Formula, Theory, Remark, Result
amorphous Hf0.7Al0.15Mg0.15O1.78, r²SCAN with HSE06's shift, a learned potential made the glass, theoretical Tauc gap 5.69 eV; refractive index at 633 nm 1.999
amorphous Si66Zn34 oxide, r²SCAN+rVV10, a learned potential made the glass, density 2.994 g/cm³; Young's modulus 62.1 GPa; mean coordination of the cations 3.96; mean bond length 1.737 Å; formation energy -2.59 eV/atom
amorphous In0.37Sn0.29Mg0.18Ga0.16O1.55, r²SCAN with HSE06's shift, a learned potential made the glass, refractive index at 633 nm 2.016
amorphous Al70Y17Si13 oxide, a learned potential, -, density 3.297 g/cm³; number density 81.23 atoms/nm³; mean coordination of the cations 4.728